Computed values

ordered In0.5Ga0.25Al0.25P [#82], neutral In-on-Al antisite defect (In(Al)), 32-atom supercell, referenced to the pure elements
functional: GGA-PBEsol
ΔEf: 0.88 eV

ordered SnS1.5Te0.5 [#166], neutral missing S atom (v(S)), 24-atom supercell, referenced to the pure elements
functional: r²SCAN
remark: doubtful: it includes the strain energy of another functional's geometry
ΔEf: 1.54 eV

BaLiAgGeSe4 [I-4], neutral Li interstitial, 32-atom cell, from the pure elements
functional: r²SCAN+D3(BJ)
remark: doubtful: it includes the strain energy of another functional's geometry
ΔEf: -0.22 eV

GaAl2BN4 [#42], neutral Ga-on-Al antisite defect (Ga(Al)) (site 1 of 2), 32-atom supercell, referenced to the pure elements
functional: GGA-PBE
ΔEf: 1.86 eV

KPb2 [#227], neutral missing Pb atom (v(Pb)), 24-atom host supercell, K-rich regime
functional: PBEsol+D3(BJ)
ΔEf: 0.78 eV

Ta2W [P4/mmm], neutral W-on-Ta antisite (next to 8 Ta), 24-atom cell, W-rich
functional: GGA-PBE
ΔEf: -0.23 eV

rock-salt NbC [Fm-3m], neutral N interstitial, 32-atom cell, from the pure elements
functional: GGA-PBE
ΔEf: 3.64 eV

Ge2SiC [#115], neutral C-on-Si antisite defect (C(Si)), 32-atom supercell, referenced to the pure elements
functional: PET-MAD-S 1.6 (machine-learned potential)
ΔEf: 0.76 eV

ordered Ti2Ga0.5Al0.5C [#187], neutral missing Ga atom (v(Ga)), 32-atom supercell, referenced to the pure elements
functional: AM05
remark: doubtful: it includes the strain energy of another functional's geometry
ΔEf: 3.02 eV

IrCoNiSi6 [#44], neutral missing Si atom (v(Si)) (next to 1 Co, 1 Ir, 2 Ni and 6 Si), 36-atom supercell, referenced to the pure elements
functional: PET-OMat-S (machine-learned potential)
ΔEf: 1.67 eV

magnesium telluride [#181], neutral missing Mg atom (v(Mg)), 24-atom host supercell, Mg-rich regime
functional: r²SCAN+D3(BJ)
remark: doubtful: it includes the strain energy of another functional's geometry
ΔEf: 3.89 eV

HfTa3C4 [#166], neutral Hf-on-Ta antisite defect (Hf(Ta)) (site 1 of 2), 32-atom supercell, referenced to the pure elements
functional: PET-OMAD-S (machine-learned potential)
ΔEf: -0.78 eV

delta-MoN [P63mc], neutral N vacancy (site 2 of 2), 32-atom cell, N-rich
functional: GGA-PBEsol
ΔEf: 2.00 eV

Hf2TiC3 [#164], neutral missing Ti atom (v(Ti)), 24-atom supercell, referenced to the pure elements
functional: PET-OMAD-S (machine-learned potential)
ΔEf: 9.38 eV

ordered TaAs0.5P0.5 [#44], neutral missing As atom (v(As)), 36-atom supercell, referenced to the pure elements
functional: SevenNet-0 (machine-learned potential)
ΔEf: 2.30 eV

ordered Hg0.25Zn0.75Se0.5Te0.5 [#25], neutral Zn-on-Hg antisite defect (Zn(Hg)), 32-atom supercell, referenced to the pure elements
functional: MACE-MPA-0+D3(BJ) (machine-learned potential)
ΔEf: -0.75 eV

LaYO3 [P21/m], neutral La vacancy, 30-atom cell, from the pure elements
functional: SevenNet-0 (machine-learned potential)
ΔEf: 11.42 eV

B3N2P [#8], neutral missing B atom (v(B)) (site 1 of 6), 36-atom supercell, referenced to the pure elements
functional: GGA-PBEsol
ΔEf: -0.51 eV

Ga3AlN3P [#156], neutral missing Al atom (v(Al)), 32-atom supercell, referenced to the pure elements
functional: LAK
remark: doubtful: it includes the strain energy of another functional's geometry
ΔEf: 1.58 eV

ScInAlN3 [P3m1], neutral In-on-Al antisite, 24-atom cell, from the pure elements
functional: GGA-PBE
remark: doubtful: it includes the strain energy of another functional's geometry
ΔEf: 3.78 eV

KZnLaH6 [#156], neutral missing Zn atom (v(Zn)), 54-atom supercell, referenced to the pure elements
functional: r²SCAN
ΔEf: 3.87 eV

stishovite (silicon(IV) oxide) [#136], neutral H interstitial defect (H(i)), 24-atom host supercell, O-rich regime
functional: SevenNet-l3i5 (machine-learned potential)
ΔEf: 1.74 eV

Na2AgCuO4 [#6], neutral Cu-on-Ag antisite defect (Cu(Ag)), (100) biaxial strain ε = +0.5% (indexed on the ordered crystal's axes), 32 atoms per cell, elemental reference states
functional: r²SCAN
remark: doubtful: it includes the strain energy of another functional's geometry
ΔEf: -1.38 eV

dicerium trioxide [#164], neutral Cu interstitial defect (Cu(i)), 30-atom host supercell, Ce-rich regime
functional: SevenNet-0 (machine-learned potential)
ΔEf: 3.83 eV

gallium monophosphide [#166], neutral native P interstitial (P(i)), 28-atom host supercell, Ga-rich regime
functional: GGA-PBE
remark: doubtful: it includes the strain energy of another functional's geometry
ΔEf: 3.79 eV

perovskite-type RbNbO3 [Amm2], neutral O vacancy (next to 1 Nb), 30-atom cell, from the pure elements
functional: GGA-PBEsol
ΔEf: 4.72 eV

MoTaS2Se2 [#187], neutral Se-on-S antisite defect (Se(S)), 24-atom supercell, referenced to the pure elements
functional: PBE+D3(BJ)
ΔEf: 0.60 eV

Ga2TeSe, neutral Se-on-Ga antisite (next to 1 Ga and 3 Se) in a sheet, 36-atom cell, from the pure elements
functional: PET-MAD-S 1.6 (machine-learned potential)
ΔEf: 2.23 eV

GaAl5P3As3 [#156], neutral P-on-Ga antisite defect (P(Ga)), 48-atom supercell, referenced to the pure elements
functional: PBEsol+D3(BJ)
remark: doubtful: it includes the strain energy of another functional's geometry
ΔEf: 2.41 eV

sodium trivanadate [#11], neutral missing O atom (Va(O)) (site 1 of 8), 48-atom supercell, referenced to the pure elements
functional: RPBE
remark: doubtful: it includes the strain energy of another functional's geometry
ΔEf: 3.64 eV

cubic indium monoarsenide [#216], neutral native In interstitial (In(i)), 32-atom host supercell, In-rich regime
functional: PBE+D3(BJ)
remark: doubtful: it includes the strain energy of another functional's geometry
ΔEf: 2.31 eV

Ni6MnO8 [#166], neutral missing Ni atom (v(Ni)) (site 2 of 2), 30-atom supercell, referenced to the pure elements
functional: GGA-PBE
remark: doubtful
ΔEf: -0.46 eV